DFT results

formula, symmetry, system, functional, calculated band-gap energy [eV]
tetragonal Cu2Sn2Y, P4/nmm, -, r²SCAN+D3(BJ)-ATM, 0.00
hexagonal Ba6BiInSb, P-6, -, vdW-DF, 0.00
triclinic C7H3ClN2O2, P-1, +0.75% isotropic strain within the (001) plane, HSE06+D3, 3.86
C6H6IP, P21/m, at 2 GPa, RS-DDH, 4.04
rhombohedral OSiY, R-3m, -, GW (G0W0 from r²SCAN), 1.23
IrCo2Ni2Al5, R3m, -, HSEsol, 0.00
tetragonal AlInMgTe4, I-4, -, PBE0, 2.90
rhombohedral Co4Ir3, R3m, -1% uniaxial strain parallel to [1-100], HSEsol, 0.00